AlInO2Cl2 (Pmm2, no. 25) was studied in PBEsol+D3(BJ) (remark: doubtful: the cell and its end members may not have kept one structure), where its excess enthalpy over a mechanical mixture of Pmmn InOCl and Pmmn AlOCl equals 79.52 meV per atom.